Calculations on rhombohedral TaRhCuNi₃ (R3m) with MACE-MPA-0 (machine-learned potential) yield a Hill shear modulus of 98.97 GPa, an aggregate Young's modulus Y (VRH) of 259.0 GPa, a highest Gamma-point phonon wavenumber of the calculated cell of 368.3 cm-1, a TaRhNi₄–TaRhCu₄ mixing energy (F4̄3m endmembers as reference) of 6.578 meV/atom, a ν (Hill average) of 0.309 and a longitudinal sound velocity v_l (polycrystalline) of 5.549 km s⁻¹.
With PET-OMat-S (machine-learned potential), we obtain for orthorhombic SrMgIn₃ (F222) a Hill shear modulus of 18.56 GPa, an aggregate Young's modulus Y (VRH) of 47.22 GPa, a ν (Hill average) of 0.272, a longitudinal sound velocity v_l (polycrystalline) of 3.357 km s⁻¹, a speed of sound (shear waves, polycrystal) of 1.879 km s⁻¹ and a θ_D from the mean sound velocity of 203.1 K.
With DFT (r2SCAN), we obtain for monoclinic CsKCdPbO₄ (P2/m) a Hill shear modulus of 32.69 GPa, an aggregate Young's modulus Y (VRH) of 86.24 GPa, a K₂CdPbO₄–Cs₂CdPbO₄ mixing energy (P2/m endmembers as reference) of 42.17 meV/atom, a ν (Hill average) of 0.319, a longitudinal sound velocity v_l (polycrystalline) of 4.275 km s⁻¹ and a speed of sound (shear waves, polycrystal) of 2.204 km s⁻¹.
With PET-OMat-S+D3(BJ) (machine-learned potential), we obtain for monoclinic SrCaSCl₂ (P2/m) a Hill shear modulus of 14.19 GPa, an aggregate Young's modulus Y (VRH) of 35.87 GPa, a highest Gamma-point phonon wavenumber of the calculated cell of 262.0 cm-1, a Ca₂SCl₂–Sr₂SCl₂ mixing energy (R3̄m endmembers as reference) of 7.915 meV/atom and a ν (Hill average) of 0.264.
With PET-OMAD-S (machine-learned potential), we obtain for Sc4BBrCl4 (C2/m) a Hill shear modulus of 25.10 GPa, an aggregate Young's modulus Y (VRH) of 59.77 GPa, a ν (Hill average) of 0.191, a longitudinal sound velocity v_l (polycrystalline) of 4.445 km s⁻¹, a speed of sound (shear waves, polycrystal) of 2.747 km s⁻¹ and a θ_D from the mean sound velocity of 329.1 K.
Calculations on monoclinic Al₂B₄SbPAs₄ (Cm) with DFT-PBEsol yield a Hill shear modulus of 70.85 GPa, an aggregate Young's modulus Y (VRH) of 173.1 GPa, a highest Gamma-point phonon wavenumber of the calculated cell of 650.1 cm-1, an AlB₂PAs₂–AlB₂SbAs₂ mixing energy (Imm2 endmembers as reference) of 21.38 meV/atom, a ν (Hill average) of 0.222 and a calculated Vickers hardness (empirical relation) of 10.70 GPa.
With DFT-PBEsol, we obtain for tetragonal AgAlTe₂ (P4̄m2) a Hill shear modulus of 16.34 GPa, an aggregate Young's modulus Y (VRH) of 44.22 GPa, a single-crystal elastic constant C11 of 77.39 GPa, a single-crystal elastic constant C12 of 29.46 GPa, a single-crystal elastic constant C13 of 43.16 GPa and a single-crystal elastic constant C33 of 66.86 GPa.
With PET-OMat-S (machine-learned potential), we obtain for monoclinic Sc₆Zn₆Sn₂Si (C2/m) a Hill shear modulus of 43.04 GPa, an aggregate Young's modulus Y (VRH) of 109.1 GPa, a highest Gamma-point phonon wavenumber of the calculated cell of 249.4 cm-1, a Sc₂Zn₂Sn–Sc₂Zn₂Si mixing energy (Cmmm endmembers as reference) of 10.32 meV/atom, a ν (Hill average) of 0.267 and a longitudinal sound velocity v_l (polycrystalline) of 4.980 km s⁻¹.
Calculations on monoclinic Cu₂ZnSiS₂Se₂ (C2) with DFT (r2SCAN) yield a Hill shear modulus of 34.76 GPa, an aggregate Young's modulus Y (VRH) of 91.03 GPa and a ν (Hill average) of 0.309.
With SevenNet-l3i5+D3(BJ) (machine-learned potential), we obtain for cubic MgScZrIr (F4̄3m) a Hill shear modulus of 17.33 GPa, an aggregate Young's modulus Y (VRH) of 49.56 GPa, a single-crystal elastic constant C11 of 117.3 GPa, a single-crystal elastic constant C12 of 116.9 GPa, a single-crystal elastic constant C44 of 56.69 GPa and a ν (Hill average) of 0.429.
Calculations on orthorhombic Nb₂Ni₂GeSi (Pmc2₁) with PET-OMat-S (machine-learned potential) yield a Hill shear modulus of 90.56 GPa, an aggregate Young's modulus Y (VRH) of 235.0 GPa, a ν (Hill average) of 0.298, a longitudinal sound velocity v_l (polycrystalline) of 6.282 km s⁻¹, a speed of sound (shear waves, polycrystal) of 3.372 km s⁻¹ and a θ_D from the mean sound velocity of 464.7 K.
Calculations on SrAl2S4 (I422) with DFT-PBEsol yield a Hill shear modulus of 25.00 GPa, an aggregate Young's modulus Y (VRH) of 62.04 GPa, a single-crystal elastic constant C11 of 61.59 GPa, a single-crystal elastic constant C12 of 22.21 GPa, a single-crystal elastic constant C13 of 20.07 GPa and a single-crystal elastic constant C33 of 126.6 GPa.
Calculations on monoclinic Au₂Ag₃ (C2/m) with PET-OMAD-S (machine-learned potential) yield a Hill shear modulus of 36.09 GPa, an aggregate Young's modulus Y (VRH) of 98.99 GPa, a ν (Hill average) of 0.372, a longitudinal sound velocity v_l (polycrystalline) of 3.522 km s⁻¹, a speed of sound (shear waves, polycrystal) of 1.592 km s⁻¹ and a θ_D from the mean sound velocity of 209.0 K.
Calculations on ilmenite-type ZnSiO₃ (R3̄) with DFT-PBEsol yield a Hill shear modulus of 68.60 GPa, an aggregate Young's modulus Y (VRH) of 185.3 GPa, a single-crystal elastic constant C11 of 432.8 GPa, a single-crystal elastic constant C12 of 164.6 GPa, a single-crystal elastic constant C13 of 99.41 GPa and a single-crystal elastic constant C33 of 310.5 GPa.
Calculations on monoclinic Y₄Se₃STe₂ (C2) with hybrid DFT (HSE06) yield a Hill shear modulus of 23.05 GPa, an aggregate Young's modulus Y (VRH) of 58.84 GPa, an Y₂Se₂Te–Y₂S₂Te mixing energy (Immm endmembers as reference) of 4.196 meV/atom, a ν (Hill average) of 0.276, a longitudinal sound velocity v_l (polycrystalline) of 4.018 km s⁻¹ and a speed of sound (shear waves, polycrystal) of 2.235 km s⁻¹.
With PET-OMat-S (machine-learned potential), we obtain for hexagonal MgPd₃Au₃ (P6₃/m) a Hill shear modulus of 36.19 GPa, an aggregate Young's modulus Y (VRH) of 99.26 GPa, a single-crystal elastic constant C11 of 185.5 GPa, a single-crystal elastic constant C12 of 109.8 GPa, a single-crystal elastic constant C13 of 91.07 GPa and a single-crystal elastic constant C33 of 202.8 GPa.
Calculations on tetragonal Ni₂PdCd₄ (I4/mmm) with PET-OMat-S (machine-learned potential) yield a Hill shear modulus of 28.90 GPa, an aggregate Young's modulus Y (VRH) of 78.42 GPa, a highest Gamma-point phonon wavenumber of the calculated cell of 183.2 cm-1, a ν (Hill average) of 0.357, a longitudinal sound velocity v_l (polycrystalline) of 3.699 km s⁻¹ and a speed of sound (shear waves, polycrystal) of 1.744 km s⁻¹.
With SevenNet-0 (machine-learned potential), we obtain for tetragonal Y₄HfTiIr₂Si₄ (I4̄2m) a Hill shear modulus of 29.52 GPa, an aggregate Young's modulus Y (VRH) of 81.20 GPa, a highest Gamma-point phonon wavenumber of the calculated cell of 306.1 cm-1, an Y₂TiIrSi₂–Y₂HfIrSi₂ mixing energy (P4̄m2 endmembers as reference) of 7.107 meV/atom, a ν (Hill average) of 0.375 and a longitudinal sound velocity v_l (polycrystalline) of 4.439 km s⁻¹.
With hybrid DFT (HSE06), we obtain for tetragonal Li₂Mg₂BiAs (P4̄m2) a Hill shear modulus of 30.98 GPa, an aggregate Young's modulus Y (VRH) of 74.65 GPa, a ν (Hill average) of 0.205, a longitudinal sound velocity v_l (polycrystalline) of 4.421 km s⁻¹, a speed of sound (shear waves, polycrystal) of 2.693 km s⁻¹ and a θ_D from the mean sound velocity of 314.0 K.
With PET-OMat-S (machine-learned potential), we obtain for Ti2Fe3As2 (R3m) a Hill shear modulus of 92.41 GPa, an aggregate Young's modulus Y (VRH) of 236.8 GPa, a single-crystal elastic constant C11 of 314.2 GPa, a single-crystal elastic constant C12 of 118.8 GPa, a single-crystal elastic constant C13 of 118.6 GPa and a single-crystal elastic constant C33 of 283.7 GPa.
Calculations on Ti2CuAl3 (P63/mmc) with EAM (force field) (remark: doubtful: it relaxed to a cell whose proportions differ from the given one's by over 8%) yield a Hill shear modulus of 21.49 GPa, an aggregate Young's modulus Y (VRH) of 58.54 GPa, a single-crystal elastic constant C11 of 101.4 GPa, a single-crystal elastic constant C12 of 52.13 GPa, a single-crystal elastic constant C13 of 57.57 GPa and a single-crystal elastic constant C33 of 100.2 GPa.
Calculations on cubic Ba₂AuAs (Fm3̄m) with PET-OMat-S (machine-learned potential) yield a Hill shear modulus of 17.89 GPa, an aggregate Young's modulus Y (VRH) of 45.71 GPa, a ν (Hill average) of 0.277, a longitudinal sound velocity v_l (polycrystalline) of 2.896 km s⁻¹, a speed of sound (shear waves, polycrystal) of 1.608 km s⁻¹ and a θ_D from the mean sound velocity of 166.6 K.
Calculations on tetragonal LaAu₂ZnGa (I4̄m2) with PET-OMat-S (machine-learned potential) (remark: doubtful: it relaxed to a cell whose proportions differ from the given one's by over 8%) yield a Hill shear modulus of 14.98 GPa, an aggregate Young's modulus Y (VRH) of 42.39 GPa, a single-crystal elastic constant C11 of 94.30 GPa, a single-crystal elastic constant C12 of 78.33 GPa, a single-crystal elastic constant C13 of 75.81 GPa and a single-crystal elastic constant C33 of 100.0 GPa.
Calculations on monoclinic Zn₄In₂AsPN₈ (Pm) with PET-MAD-S 1.6 (machine-learned potential) yield a Hill shear modulus of 81.13 GPa, an aggregate Young's modulus Y (VRH) of 209.4 GPa, a highest Gamma-point phonon wavenumber of the calculated cell of 858.7 cm-1, a Zn₂InPN₄–Zn₂InAsN₄ mixing energy (Pmn21 endmembers as reference) of 4.101 meV/atom, a ν (Hill average) of 0.291 and a longitudinal sound velocity v_l (polycrystalline) of 6.675 km s⁻¹.
With DFT-PBEsol, we obtain for orthorhombic Ag₂SnSTe₂ (Cmc2₁) a Hill shear modulus of 12.95 GPa, an aggregate Young's modulus Y (VRH) of 35.66 GPa, a ν (Hill average) of 0.377, a longitudinal sound velocity v_l (polycrystalline) of 3.329 km s⁻¹, a speed of sound (shear waves, polycrystal) of 1.479 km s⁻¹ and a θ_D from the mean sound velocity of 161.6 K.
With PET-OMAD-S (machine-learned potential), we obtain for cubic HfAuCuIn (F4̄3m) a Hill shear modulus of 28.00 GPa, an aggregate Young's modulus Y (VRH) of 78.49 GPa, a single-crystal elastic constant C11 of 145.9 GPa, a single-crystal elastic constant C12 of 127.1 GPa, a single-crystal elastic constant C44 of 55.83 GPa and a ν (Hill average) of 0.402.
With EAM (force field), we obtain for PtAu4Cu5 (P4/mmm) a Hill shear modulus of 40.20 GPa, an aggregate Young's modulus Y (VRH) of 110.0 GPa, a single-crystal elastic constant C11 of 217.9 GPa, a single-crystal elastic constant C12 of 96.98 GPa, a single-crystal elastic constant C13 of 124.1 GPa and a single-crystal elastic constant C33 of 142.7 GPa.
Calculations on monoclinic Cs₂CdAsH (P2₁/m) with DFT-PBEsol yield a Hill shear modulus of 7.45 GPa, an aggregate Young's modulus Y (VRH) of 19.27 GPa, a ν (Hill average) of 0.292, a longitudinal sound velocity v_l (polycrystalline) of 2.365 km s⁻¹ and a speed of sound (shear waves, polycrystal) of 1.281 km s⁻¹.
Calculations on cubic ScRu₂Bi (Fm3̄m) with PET-MAD-S 1.6 (machine-learned potential) yield a Hill shear modulus of 93.65 GPa, an aggregate Young's modulus Y (VRH) of 235.0 GPa, a single-crystal elastic constant C11 of 335.2 GPa, a single-crystal elastic constant C12 of 71.84 GPa, a single-crystal elastic constant C44 of 74.35 GPa and a ν (Hill average) of 0.255.
Calculations on monoclinic CuAg₃Zn₂Zr₂Se₈ (C2) with PET-OMat-S (machine-learned potential) yield a Hill shear modulus of 11.78 GPa, an aggregate Young's modulus Y (VRH) of 32.73 GPa, a highest Gamma-point phonon wavenumber of the calculated cell of 255.9 cm-1, a Cu₂ZnZrSe₄–Ag₂ZnZrSe₄ mixing energy (Fmm2 endmembers as reference) of 2.573 meV/atom, a ν (Hill average) of 0.389 and a longitudinal sound velocity v_l (polycrystalline) of 3.499 km s⁻¹.
With PET-OMAD-S (machine-learned potential), we obtain for hexagonal HfZrAl (P6₃/mmc) a Hill shear modulus of 55.08 GPa, an aggregate Young's modulus Y (VRH) of 140.8 GPa, a single-crystal elastic constant C11 of 186.8 GPa, a single-crystal elastic constant C12 of 88.74 GPa, a single-crystal elastic constant C13 of 51.79 GPa and a single-crystal elastic constant C33 of 195.9 GPa.
With PET-OMat-S+D3(BJ) (machine-learned potential), we obtain for triclinic Mg₂Hg₄S₂TeSe₃ (P1) a Hill shear modulus of 13.56 GPa, an aggregate Young's modulus Y (VRH) of 37.18 GPa, a highest Gamma-point phonon wavenumber of the calculated cell of 352.1 cm-1, a MgHg₂STe₂–MgHg₂SSe₂ mixing energy (Cm endmembers as reference) of -3.223 meV/atom, a ν (Hill average) of 0.371 and a longitudinal sound velocity v_l (polycrystalline) of 3.223 km s⁻¹.